{"compound": "amorphous In-Zn oxide (In:Zn = 1:1)", "system": "Zn atom (neighbours O at 1.89, 1.93 and 1.99 Å; H at 1.66 Å; nearest metal Zn at 2.95 Å; 1.66 Å from the defect) at interstitial H (charge -1; as H on metal; nearest metals Zn at 1.7 Å, In at 1.9 Å, Zn at 2.5 Å, Zn at 3.2 Å and In at 3.3 Å)", "method": "LAK ΔSCF on r2SCAN geometries", "remark": "not checked against measurements; a learned potential made the glass; usually not the lowest form at this charge; without the cell's charged background, about 0.2 eV higher per unit of positive charge", "core-level Zn 2p binding-energy shift (relative to its element's mean in the defect-free film) [eV]": -0.31}
{"compound": "a free-standing (100) film of 8 cation layers cut from tetragonal (P42/nmc) HfO2", "system": "indexed on a 3.6 × 3.6 × 5.2 Å cell, with 1 HF taken up on each face per 37 Å² cell", "method": "LDA on r2SCAN+rVV10 geometries", "remark": "not checked against measurements; it may have no barrier to the lower form; sensitive to the arrangement of H; only metastable", "magnitude of the difference between its faces' vacuum levels [eV]": 0.01}
{"compound": "gas-phase reaction Mo(nPr)F5 → MoF5 + nPr", "method": "a collision-limit estimate on ωB97M(2)//PBE0-D3(BJ)", "remark": "not checked against measurements", "log10 of an upper bound on the high-pressure rate constant in s⁻¹ (200 °C)": 8.0, "log10 of an upper bound on the high-pressure rate constant in s⁻¹ (300 °C)": 10.1, "log10 of an upper bound on the high-pressure rate constant in s⁻¹ (400 °C)": 11.7}
{"compound": "Si0.5Ge0.5(100)-(2×1) slab with every dimer atom bonded to a single H", "system": "etch step (*Ge)2GeF2 + HF(g) + H2O(g) → (*Ge)GeF3 + *GeH + H2O(g) (HF breaking the Ge-Ge back bond, with H2O as the proton's relay; once the site has reacted with 1 HF), A = 1.22 nm² per surface cell", "method": "r2SCAN+rVV10", "remark": "one random arrangement of the alloy", "zero-point correction to the activation barrier (from the adsorbed state) [eV]": -0.10, "zero-point correction to the transition-state energy (relative to the separated reactants) [eV]": 0.08, "zero-point correction to the co-adsorption energy of both molecules before reaction [eV]": 0.18, "zero-point correction to the reaction energy (from the separated reactants to the separated products) [eV]": 0.01}
{"compound": "interstitial H in amorphous InGaZnO4", "system": "charge -1, with H bonded to Zn at 1.66 Å, Zn at 1.69 Å, and 2.62 Å from the nearest O", "method": "r2SCAN", "remark": "a learned potential made the glass; this method's wavenumbers just missed their lab check", "highest harmonic wavenumber of H [cm-1]": 1611, "Bader charge of H [e]": -0.44}
{"compound": "WOCl2* → WCl2* + O* on W(110)", "method": "harmonic transition-state theory on optB88-vdW//rev-vdW-DF2", "remark": "the same calculation in rev-vdW-DF2 missed its lab check on barriers; no saddle, as the path falls straight to the products", "log10 of the forward rate constant in s⁻¹ (200 °C)": 8.5, "log10 of the forward rate constant in s⁻¹ (300 °C)": 9.1, "log10 of the forward rate constant in s⁻¹ (400 °C)": 9.6, "log10 of the backward rate constant in s⁻¹ (300 °C, per site at unit coverages)": 1.8}
{"compound": "the reaction HCOOH* → CHOH* + O* on Mo(110) precovered with 1.7 PhEt per nm²", "system": "1.75 nm² cell, PhEt: ethylbenzene", "method": "harmonic transition-state theory on r2SCAN+rVV10//rev-vdW-DF2", "remark": "the same calculation in rev-vdW-DF2 missed its lab check on clean surfaces' barriers; the search may have missed a lower arrangement of the layer; any barrier to entering the layer is left out", "log10 of the reaction probability per collision from the gas (300 °C, if the layer doesn't block it)": 0.0}
{"compound": "polar orthorhombic (Pca21) ZrO2 with Y on 6.25% of the cation sites, Ti on 3.12% of the cation sites and compensating vacancies on 1.56% of the O sites", "system": "stress-free, one quasi-random Zr29Y2TiO63 cell, single domain, axis 1 the long one and 3 along the polarization as counted from fluorite", "method": "LDA", "remark": "not checked against measurements", "elastic constant C44 [GPa]": 77, "elastic constant C55 [GPa]": 80, "elastic constant C66 [GPa]": 114}
{"compound": "the reaction Rh(hfac)(CO)2(g) + 1/2 H2(g) + 2 O2(g) → Rh(s) + CF3CHO(g) + CF2O(g) + 2 CO2(g) + 2 CO(g) + HF(g)", "system": "hfac: hexafluoroacetylacetonate", "method": "ωB97M(2) with measured sublimation enthalpies", "remark": "the same calculation in ωB97M-V missed its lab check", "reaction enthalpy at 298 K [eV]": -7.86}
{"compound": "Ca-Nb co-doped wurtzite GaN with 4.17% Ca and 2.08% Nb on the cation sites", "system": "0 GPa, Ga45Ca2NbN48 quasirandom supercell, single configuration", "method": "r2SCAN", "remark": "not checked against measurements", "lattice constant a [Å]": 3.215, "lattice constant c [Å]": 5.213}
{"compound": "nickel monosilicide (NiSi)", "space_group": "Pnma", "system": "substitutional Cl (Cl_Ni) in the off-centre configuration", "method": "r2SCAN", "remark": "not checked against measurements; a host atom left its site as it relaxed", "formation energy relative to that of Cl's most stable site (extreme Ni-rich limit, where a native defect costs no energy) [eV]": 3.79, "formation energy relative to that of Cl's most stable site (extreme Si-rich limit, where a native defect costs no energy) [eV]": 0.00, "formation energy relative to that of Cl's most stable site (chemical potentials midway between their two extremes) [eV]": 1.69}
{"compound": "anatase-based superlattice with TiO2 and SnO2 layers parallel to the (001) plane", "system": "2 and 2 cation planes in turn, stress-free, space group Pmma, the ideal anatase cell's axes a ≤ b, single domain at 0 K and fixed strain", "method": "LDA", "remark": "the same calculation in r2SCAN+rVV10 missed its lab check", "mean static permittivity": 40.6, "static permittivity normal to the layers": 13.5, "static permittivity along a": 50.3, "static permittivity along b": 58.0, "static permittivity along c": 13.5}
{"compound": "O vacancy occupied by two H in amorphous In-Ga-Zn oxide with In:Ga:Zn = 1:1:2", "system": "average over sites", "method": "HSE06 (relaxed in HSE06) + transition-state theory with r2SCAN prefactors", "remark": "a learned potential made the glass; not checked against measurements; in r2SCAN it would probably ionise first at some sites", "log10 of the lowest-barrier hop's rate per second (charge 0, from two H on metals to one H on metal and a hydroxyl, at 100 °C)": -0.6, "log10 of the lowest-barrier hop's rate per second (charge 0, from two H on metals to one H on metal and a hydroxyl, at 250 °C)": 3.3, "log10 of the lowest-barrier hop's rate per second (charge 0, from two H on metals to one H on metal and a hydroxyl, at 400 °C)": 5.5}
{"compound": "single gas-phase pair of neutral Ir and Pb atoms", "system": "lowest-energy electronic solution found, head-on encounter, energy as ECM", "method": "scalar-relativistic LDA", "remark": "not checked against measurements", "distance of closest approach (at 300 eV) [Å]": 1.045, "distance of closest approach (at 1000 eV) [Å]": 0.795, "distance of closest approach (at 3000 eV) [Å]": 0.598}
{"compound": "HN(CH3)2 adsorbed on the Si-terminated Mo5Si3(110) surface", "method": "rev-vdW-DF2", "zero-point energy change on adsorption [eV]": 0.07, "net Bader charge on the adsorbate [e]": 0.04, "work function change on adsorption (one adsorbate per 1.01 nm²) [eV]": -0.86, "highest harmonic wavenumber of the adsorbate [cm-1]": 3196}
{"compound": "bare Al(111)", "system": "surface Al atom (bonded to 9 Al, and to O of the adsorbate; 0.1 Å above the adsorbate-free surface's top heavy atom; one of 3 alike) beside reacted O3 (split into 3 × O (on Al)), coverage 0.91 per nm²", "method": "PBEsol ΔSCF on r2SCAN+rVV10 geometries", "remark": "its lab check passed, but had no case like this; other products may be lower", "core-level Al 2p3/2 binding energy (from the Fermi level, calibrated to one measured line) [eV]": 73.13, "core-level Al 2p3/2 binding-energy shift (relative to the substrate's own line) [eV]": 0.49}
{"compound": "an extra Ir atom in hydrogenated amorphous silicon nitride (SiN:H) with 20% H", "system": "charge +1, Fermi level at mid-gap, mean over cells' lowest sites", "method": "r2SCAN+rVV10 on r2SCAN geometries", "remark": "not checked against measurements; the glass is a bond-switching model; the glass settled further in some cells", "solution energy (against bulk Ir) [eV]": 1.99, "solution energy (against a free Ir atom) [eV]": -5.59}
{"compound": "electron-induced cleavage of a free ZrF3(OH) molecule into neutral ZrF3, the OH⁺ fragment ion and 2 outgoing electrons", "method": "CCSD(T)//ωB97X-D3(BJ)", "remark": "not checked against measurements", "thermochemical threshold energy at 0 K [eV]": 18.52}
{"compound": "polar orthorhombic (Pca21) Hf0.5Zr0.5O2 with Ge on 6.25% of the cation sites", "system": "(111) film at -1% biaxial strain, one quasi-random Hf15Zr15Ge2O64 cell, single domain, axis 1 the long one and 3 along the polarization as counted from fluorite", "method": "r2SCAN+rVV10", "clamped-ion piezoelectric constant e33 [C/m²]": 0.59, "internal-strain part of the piezoelectric constant e33 [C/m²]": -2.61, "clamped-ion elastic constant C33 [GPa]": 458}
{"compound": "the reactant complex of the gas-phase protolysis MoO2Br2 + HCOOH → MoO2(HCOO)Br + HBr", "system": "singlet", "method": "PBE0-D3(BJ)//ωB97X-D3(BJ)", "remark": "not checked against measurements", "enthalpy at 298 K relative to the separated reactants [kJ/mol]": -43.7}
{"compound": "the gas-phase dissociation IrF3 → IrF2 + F", "method": "ωB97M-V//ωB97X-D3(BJ)", "remark": "not checked against measurements", "bond dissociation energy at 0 K [eV]": 2.99}
{"compound": "an intermediate of the gas-phase silylation Ir(Me-amd)(CO)2 + SiH4 → Ir(SiH3)(CO)2 + HMe-amd", "system": "singlet, whose only reacting bonds are the old Ir-N and the new Ir-Si; HMe-amd: N,N'-dimethylacetamidine, Me-amd: N,N'-dimethylacetamidinate", "method": "ωB97X-D3(BJ)", "entropy at 298 K and 1 bar relative to the separated reactants [J/(mol K)]": -142.8, "Ir-H distance (additional bond between the two reactants) [Å]": 1.59, "Ir-H Mayer bond order (additional bond between the two reactants)": 0.85, "total Hirshfeld charge on the first reactant's atoms [e]": 0.19}
{"compound": "freestanding rutile-type GeO2 (P42/mnm) nanosheet with (001) faces and a thickness of 16 cation layers", "system": "unpassivated", "method": "r2SCAN+rVV10", "remark": "not checked against measurements", "surface stress along the cell's 4.40 Å edge (positive if tensile) [N/m]": 4.42, "surface stress perpendicular to the cell's 4.40 Å edge (positive if tensile) [N/m]": 4.44, "magnitude of the shear surface stress along the cell's 4.40 Å edge [N/m]": 0.00}
{"compound": "gas-phase dissociative ionization e⁻ + AsH(tBu) → AsH + tBu⁺ + 2 e⁻", "method": "PBE0-D3(BJ)//ωB97X-D3(BJ)", "remark": "not checked against measurements", "thermochemical threshold energy at 0 K [eV]": 8.89}